Task: estimate the r2SCAN+rVV10 result for a surface Si atom (bonded to 2 O and C; 1.8 Å below the adsorbate-free surface's top heavy atom) beside reacted atomic H (turned into CH4 (with CH3 from the slab, with no bond to the surface)) on CH3-functionalized a-SiO2 with 4.1 Si-CH3 sites per nm² (0.69 nm⁻² coverage) (remark: one small patch, and a learned potential made the glass; other products may be lower).
Answer: smallest bonded Si–O distance 1.64 Å, Si-O bond length (max) 1.65 Å and length of the Si–C bond 1.85 Å